Calculated properties

At the DFT-r2SCAN level, Y5Si4 [Pnma] shows an average on-site force constant of Y of 105 N/m and an average on-site force constant of Si of 104 N/m.

At the PBEsol + spin-orbit coupling level, tetragonal Ir2GaAl [P4/mmm] shows a λep of 0.19, a share of the total EPC constant due to the three lowest-frequency phonon branches of 71 %, a superconducting Tc of 0.00 K, a Tc (anisotropic) of 0.00 K, an electronic heat capacity coefficient renormalised by electron-phonon coupling of 2.8 mJ/(K² mol of formula units) and a N_↑(EF) + N_↓(EF) of 0.25 per eV per atom.

According to HSE06 + spin-orbit coupling, electron carriers in monoclinic SrAgScTe3 [P21/m] has a 900 K Seebeck coefficient when doped to 1e+18 carriers per cubic centimeter of -449 μV/K, a 900 K Seebeck coefficient when doped to 1e+19 carriers per cubic centimeter of -370 μV/K, a 900 K Seebeck coefficient when doped to 1e+20 carriers per cubic centimeter of -180 μV/K and a 900 K Seebeck coefficient when doped to 1e+21 carriers per cubic centimeter of -48 μV/K.

According to DFT-r2SCAN, hexagonal Ni2ZrSb [P63/mmc] has an average phonon frequency of the Ni atoms of 162 cm⁻¹, an average phonon frequency of the Zr atoms of 152 cm⁻¹ and an average phonon frequency of the Sb atoms of 147 cm⁻¹.

According to r²SCAN+rVV10, GaAl4Sb5 [Imm2] (at 300 K) has a cubic-to-harmonic force ratio in percent at classical thermal displacements of 17, a percentage contribution of four-phonon processes to the scattering of heat-carrying phonons of 16 and a 100 × κC/(κP + κC) of 0.00.

At the r²SCAN and r²SCAN+rVV10 level, Sc(NH3)Br3 [P-1] shows a highest polar longitudinal optical phonon frequency of 3494 cm⁻¹.

At the DFT-r2SCAN level, monoclinic AlNbO4 [P2/c] shows a highest polar longitudinal optical phonon frequency of 875 cm⁻¹.

According to r²SCAN+rVV10, tetragonal KNdTe4 [P4/nbm] (temperature: 300 K) has a phonon frequency below which 50% of the heat is carried for a grain size of 100 nm of 40 cm⁻¹ and a phonon frequency below which 90% of the heat is carried for a grain size of 100 nm of 85 cm⁻¹.

At the r²SCAN+U level, tetragonal Ba2GaMoO6 [I4/mmm] shows an rms vibrational amplitude of barium along a single axis at T = 0 K of 0.033 Å, an rms vibrational amplitude of gallium along a single axis at T = 0 K of 0.037 Å, an rms vibrational amplitude of molybdenum along a single axis at T = 0 K of 0.030 Å and an rms vibrational amplitude of oxygen along a single axis at T = 0 K of 0.057 Å.

According to r²SCAN + spin-orbit coupling, orthorhombic Na2AuAs [Cmcm] (remark: The undoped crystal's own electrons and holes change the coefficient by 10 μV/K or more up to 10¹⁹ per cm³ at 600 K and up to 10¹⁹ at 900 K, and the second set's often at heavier doping and lower temperature too. Those values, of which some even have their sign reversed, hang on the gap, and on giving electrons and holes the same relaxation time. r2SCAN usually makes a gap too narrow. HSE06 gives these bands a gap of 0.69 eV) has an undoped c-axis Seebeck coefficient at 300 K of -51 μV/K, an undoped c-axis Seebeck coefficient at 600 K of -69 μV/K and an undoped c-axis Seebeck coefficient at 900 K of -84 μV/K.

According to DFT-r2SCAN, tetragonal BaAg2Ge2 [I4/mmm] has an average phonon frequency of the Ba atoms of 93 cm⁻¹, an average phonon frequency of the Ag atoms of 81 cm⁻¹ and an average phonon frequency of the Ge atoms of 135 cm⁻¹.

At the DFT-r2SCAN level, monoclinic Sc2OSe2 [C2/m] (temperature: 600 K) shows a phonon frequency below which 50% of the heat is carried of 60 cm⁻¹ and a phonon frequency below which 90% of the heat is carried of 171 cm⁻¹.

According to HSE06 + spin-orbit coupling, electron carriers in monoclinic Ge(SO4)2 [C2/c] has a largest ratio of power factor to scattering time at 300 K of 5.1 ×10¹⁰ W/(m K² s), a largest ratio of power factor to scattering time at 600 K of 16 ×10¹⁰ W/(m K² s) and a largest ratio of power factor to scattering time at 900 K of 27 ×10¹⁰ W/(m K² s).

At the HSE06 + spin-orbit coupling level, electron carriers in rhombohedral Lu2O3 [R-3c] shows a 600 K Seebeck coefficient when doped to 1e+18 carriers per cubic centimeter of -465 μV/K, a 600 K Seebeck coefficient when doped to 1e+19 carriers per cubic centimeter of -271 μV/K and a 600 K Seebeck coefficient when doped to 1e+20 carriers per cubic centimeter of -105 μV/K.

According to DFT-r2SCAN, monoclinic BaSF6 [C2] (remark: has imaginary modes) has a frequency of the most unstable phonon mode of -60 cm⁻¹, a highest lattice vibrational frequency of 804 cm⁻¹ and a highest longitudinal-optic mode frequency at the Brillouin zone centre of 804 cm⁻¹.

According to r²SCAN+U, orthorhombic PbMn2SnO8 [Cmmm] (temperature: 600 K) has a lattice thermal conductivity (kL) of 8.5 W m⁻¹ K⁻¹, an isotopically pure κph of 8.5 W m⁻¹ K⁻¹, a lattice thermal conductivity including grain-boundary scattering (100 nm grains) of 6.4 W m⁻¹ K⁻¹, a lattice thermal diffusivity of 2.5 mm²/s, a volumetric heat capacity at constant volume of 3.42 MJ/(m³ K) and a heat-capacity-weighted anharmonic linewidth-to-frequency ratio in percent of 2.9.

At the DFT-r2SCAN level, γ-PbGe4O9 (remark: signs depend on the cell's orientation) shows an ionic Pockels coefficient r22 of -4.48 pm/V, an ionic Pockels coefficient r61 of -3.35 pm/V, an ionic Pockels coefficient r12 of -2.73 pm/V, an ionic Pockels coefficient r63 of -1.32 pm/V, an ionic Pockels coefficient r52 of -1.31 pm/V and an ionic Pockels coefficient r41 of -0.96 pm/V.

At the DFT-r2SCAN level, monoclinic BaAgB3S6 [Cc] (remark: signs depend on the cell's orientation) shows a Pockels coefficient r33 of -3.72 pm/V, a Pockels coefficient r11 of 2.23 pm/V, a Pockels coefficient r62 of -1.35 pm/V, a Pockels coefficient r21 of -1.11 pm/V, a Pockels coefficient r51 of 0.91 pm/V and a Pockels coefficient r23 of 0.69 pm/V.

According to r²SCAN + spin-orbit coupling, hole transport in trigonal AgSbTeO6 [P-31c] (remark: The undoped crystal's own electrons and holes change the coefficient by 10 μV/K or more up to 10¹⁸ per cm³ at 600 K and up to 10²⁰ at 900 K, and the second set's often at heavier doping and lower temperature too. Those values, of which some even have their sign reversed, hang on the gap, and on giving electrons and holes the same relaxation time. r2SCAN usually makes a gap too narrow. HSE06 gives these bands a gap of 1.85 eV) has a 300 K Seebeck coefficient when doped to 1e+18 carriers per cubic centimeter of 776 μV/K, a 300 K Seebeck coefficient when doped to 1e+19 carriers per cubic centimeter of 578 μV/K, a 300 K Seebeck coefficient when doped to 1e+20 carriers per cubic centimeter of 379 μV/K and a 300 K Seebeck coefficient when doped to 1e+21 carriers per cubic centimeter of 179 μV/K.

According to DFT-HSE06, hexagonal Er3CuSiS7 [P63] has an ion-clamped dielectric constant of 6.53, a refractive index (RI) of 2.55, a birefringence of 0.044, an optical reflectivity at photon energies below Eg of 0.191 and an electronic polarizability of 36.4 Å³ per formula unit.

According to r²SCAN + spin-orbit coupling, holes in In2AlN3 [Cmc21] has a largest ratio of power factor to scattering time at 300 K of 16 ×10¹⁰ W/(m K² s), a largest ratio of power factor to scattering time at 600 K of 42 ×10¹⁰ W/(m K² s) and a largest ratio of power factor to scattering time at 900 K of 59 ×10¹⁰ W/(m K² s).

At the r²SCAN+rVV10 and r²SCAN level, monoclinic BiGaTe [Cm] (remark: signs depend on the cell's orientation) shows a piezoelectric coefficient d11 of 13.3 pC/N, a piezoelectric coefficient d12 of -2.0 pC/N, a piezoelectric coefficient d13 of -2.8 pC/N, a piezoelectric coefficient d15 of -0.2 pC/N, a piezoelectric coefficient d24 of 9.6 pC/N and a piezoelectric coefficient d26 of 12.9 pC/N.

At the DFT-r2SCAN level, rhombohedral Ba2CuO2Cl [R-3m] shows an rms vibrational amplitude of barium along a single axis at T = 298 K of 0.112 Å, an rms vibrational amplitude of copper along a single axis at T = 298 K of 0.120 Å, an rms vibrational amplitude of oxygen along a single axis at T = 298 K of 0.122 Å and an rms vibrational amplitude of chlorine along a single axis at T = 298 K of 0.136 Å.

At the DFT-r2SCAN level, Y2GeO4(CO3) [P-1] (at 600 K) shows a cubic-to-harmonic force ratio in percent at classical thermal displacements of 19, a percentage contribution of four-phonon processes to the scattering of heat-carrying phonons of 16 and a 100 × κC/(κP + κC) of 31.